ZrSnTe4 [P3m1] by rev-vdW-DF2 => volumetric mass density 6.298 g cm⁻³, average distance from each atom to its closest neighbor 2.938 Å, lattice parameter along the a axis 4.039 Å, cell parameter along the c axis 13.44 Å, mean bond length between the Zr site and its 6 nearest neighbours 2.922 Å
InNaO [P-42m] by DFT (PBEsol) => volumetric mass density 3.970 g cm⁻³, average distance from each atom to its closest neighbor 2.181 Å, lattice parameter along the a axis 5.012 Å, cell parameter along the c axis 10.24 Å, mean bond length between the Na site and its 2 nearest neighbours 2.180 Å